{"compound": "YMg₂Pd₂", "space_group": "I4/mmm", "method": "r²SCAN", "resistivity–mean free path product along the worst axis [×10⁻¹⁶ Ω m²]": 13.9}
{"compound": "BiRh2O5", "space_group": "Pnma", "method": "r²SCAN", "resistivity–mean free path product along the worst axis [×10⁻¹⁶ Ω m²]": 63.4}
{"compound": "ScNiPd", "space_group": "C2/m", "method": "r²SCAN", "resistivity–mean free path product along the worst axis [×10⁻¹⁶ Ω m²]": 20.8}
{"compound": "FrHg₃F₉", "space_group": "P6/mmm", "method": "r²SCAN", "resistivity–mean free path product along the worst axis [×10⁻¹⁶ Ω m²]": 34.5}
{"compound": "Mg₂In₂Ga₁₅", "space_group": "R-3m", "method": "r²SCAN", "resistivity–mean free path product along the worst axis [×10⁻¹⁶ Ω m²]": 14.0}
{"compound": "VPt₉Sn₂", "space_group": "P4/mmm", "method": "r²SCAN", "resistivity–mean free path product along the worst axis [×10⁻¹⁶ Ω m²]": 37.3, "spin polarization of the current [%]": 23}
{"compound": "SrRu2Si2", "space_group": "I4/mmm", "method": "r²SCAN", "resistivity–mean free path product along the worst axis [×10⁻¹⁶ Ω m²]": 32.9}
{"compound": "Y3Pd5Cu2", "space_group": "P4/mbm", "method": "r²SCAN", "resistivity–mean free path product along the worst axis [×10⁻¹⁶ Ω m²]": 29.5}
{"compound": "Sr₂MgPt₃Sn₄", "space_group": "P-4m2", "method": "r²SCAN", "resistivity–mean free path product along the worst axis [×10⁻¹⁶ Ω m²]": 22.5}
{"compound": "TiPd₃Cu", "space_group": "Cmcm", "method": "r²SCAN", "resistivity–mean free path product along the worst axis [×10⁻¹⁶ Ω m²]": 24.6}
{"compound": "Y₂TiIr₄Si₃", "space_group": "P-4m2", "method": "r²SCAN", "resistivity–mean free path product along the worst axis [×10⁻¹⁶ Ω m²]": 44.8}
{"compound": "ZrRh2Zn", "space_group": "P4/mmm", "method": "r²SCAN", "resistivity–mean free path product along the worst axis [×10⁻¹⁶ Ω m²]": 34.9}